Calculated properties

We ran DFT (PBEsol) on B2Rh3Sr (P6/mmm) and found that its crystallographic density Dx is 8.74 g/cm3 and its electronic DOS g(EF) is 0.21 per eV per atom. We ran DFT (r2SCAN) on HfRe (Fd-3m) and found that its average volume per atom is 17.1 A^3/atom. When TiSnO4 (Cmm2) is calculated with DFT (r2SCAN), the max. k_t² is 14.2 %, the maximum longitudinal piezoelectric coefficient d33 is 13.4 pC/N, the maximum longitudinal piezoelectric constant e33 is 4.66 C/m², the maximum e31,f is 4.23 C/m², the piezoelectric voltage coefficient g33 along the direction of its maximum is 32.4 mV m/N and the highest thin-film figure of merit for energy harvesting (e31,f²/ε) is 40.2 GPa. When Ga3Nb3O13Si2 (P-62m) is calculated with r2SCAN with independent particles and HSE06's gap, where absorption reaches 1 per μm (remark: 0.57 eV above the gap), the threshold energy hν for an absorption coefficient of 1 per micron is 2.71 eV. When C2SY2 (C2/m) is calculated with r2SCAN+rVV10, the enthalpy of formation is -1.25 eV per atom. We ran optB86b-vdW on Ag2BaS2 (P-3m1) and found that its crystallographic density Dx is 5.88 g/cm3 and its energy relative to competing phases is 15 meV/atom. We ran DFT (PBEsol) on Al2CaPt2 (I4/mmm) and found that its enthalpy of formation is -0.99 eV per atom. We ran DFT (r2SCAN) on AsGa3S2 (P3m1) and found that its calculated direct gap Eg^dir is 0.69 eV. We ran DFT (r2SCAN) on Zr3IrGa5 (P-62m) and found that its crystallographic density Dx is 8.67 g/cm3, its E_coh is 5.01 eV per atom and its electronic DOS g(EF) is 0.327 per eV per atom. We ran r2SCAN+rVV10 on AlBeF5 (Cmc2_1) and found that its magnetization M is 0.00 μB/atom. We ran HSE06+D3 on S4SnZr (P2/m) and found that its calculated direct gap Eg^dir is 1.37 eV, its calculated band gap with SOC is 0.59 eV, its crystallographic density Dx is 4.31 g/cm3 and its energy relative to competing phases is 74 meV/atom. We ran hybrid DFT (HSE06) on CuF6K2Li (Fm-3m) and found that its largest site-resolved magnetic moment is 1.29 Bohr magnetons, its magnetisation μ0M is 0.00 T and its magnetic energy difference ΔE = E_other − EFM (lowest-energy other order) is -2 meV per magnetic atom. When YAgZnAsP (P3m1) is calculated with DFT (r2SCAN), the average volume per atom is 20.2 A^3/atom. When HgMg4O5 (R-3m) is calculated with DFT (r2SCAN), the magnetization M is 0.00 μB/atom. We ran DFT (r2SCAN) on GeLi3O (P4/mmm) and found that its crystallographic density Dx is 2.99 g/cm3, its E_coh is 3.37 eV per atom and its electronic DOS g(EF) is 0.279 per eV per atom. When CsPd2Bi2 (C2/m) is calculated with r2SCAN+rVV10, the enthalpy of formation is -0.38 eV per atom. We ran r2SCAN+rVV10 on BrH3I2Sr3 (P4/nmm) and found that its bulk modulus is 25 GPa. Measurements on BrTl (CsCl type, Pm-3m) find an electronic permittivity of 5.41. When orthorhombic BrTl is calculated with DFT (r2SCAN), the optical dielectric constant is 5.37. When O6Sn2Zr (Cmmm) is calculated with DFT (r2SCAN), the average volume per atom is 12.4 A^3/atom. We ran r2SCAN+rVV10 on chalcopyrite LiInTe2 (I-42d) and found that its largest principal effective mass of holes is 0.74 m_0, its VB1–VB2 splitting at the VBM is 0.09 eV, its minimum CB to CB+1 separation ΔE_min around the CBM is 0.58 eV, its smallest separation ΔE_min to the next band for near-edge hole states is 0.02 eV, its abs(Ec↑ − Ec↓) is 0.00 eV and its magnitude of the exchange splitting of the valence band edge is 0.00 eV. We ran r2SCAN+rVV10, from the optical spectrum on AcGaO (I41/amd) and found that its Drude plasma energy ħω_p is 3.77 eV. We ran DFT (PBEsol) on As2CsPd2 (C2/m) and found that its intrinsic (phonon-limited) resistivity along the easy transport direction at 300 K is 26.45 μΩ cm, its ratio of the resistivity along the least conductive direction to that along the most conductive is 19.15, its ρph(77 K) from Ziman's resistivity formula is 8.79 μΩ cm, its temperature coefficient of the phonon-limited resistivity at 300 K is 0.35 % per K, its Drude scattering time τ at 300 K is 10.3 fs and its ħω_p (PBEsol) is 3.22 eV. We ran DFT (r2SCAN) on Al4C4CaTh (P-3m1) and found that its crystallographic density Dx is 5.34 g/cm3, its energy relative to competing phases is 15 meV/atom, its E_coh is 5.65 eV per atom and its electronic DOS g(EF) is 0.14 per eV per atom. When PtSeTe (P3m1) is calculated with isotropic Eliashberg theory in PBEsol, the superconducting critical temperature Tc from the isotropic Eliashberg equations is 0.0 K.